tetragonal In4BiSb2Se (I-42m, No. 121), (100)-plane biaxial strain: +2%, cell clamped out of plane / GGA-PBEsol / density of states within about 0.2 eV of the Fermi energy 0.266 states/eV per atom / strain energy per atom 6.904 meV/atom / average in-plane stress (σxx + σyy)/2 (tensile > 0) 1.500 GPa
orthorhombic TaWCN (Pmn21, No. 31) / GGA-PBEsol / density of states within about 0.2 eV of the Fermi energy 0.293 states/eV per atom / polycrystalline shear modulus in the Voigt-Reuss-Hill approximation 221.0 GPa / VRH Young's modulus 554.0 GPa / Hill-averaged Poisson ratio 0.254 / speed of sound (longitudinal, polycrystalline) 6.524 km s⁻¹ / polycrystalline transverse sound velocity 3.748 km s⁻¹